At the r2SCAN+rVV10 level, monoclinic FeTc₂O₈ (space group C2/m) shows a computed energy band gap of 0.0 eV.